Simulation summary

According to HSE06, the (11-20) surface of SrCaAu2Sn2 (space group P-3m1) (7.2 Å film) has a calculated energy band gap of 0.0 eV.

At the r2SCANh level, Se-site Sb (Sb_Se) in La2OSe2 (space group Ibam, orthorhombic) (sublattice concentration 1/12) shows a calculated largest energy gap near the Fermi level of 1.044 eV, a calculated occupied-unoccupied gap of 1.044 eV, a net spin magnetic moment per cell of 1 Bohr magnetons and a highest spin magnetic moment among all atomic sites of 0.414 Bohr magnetons.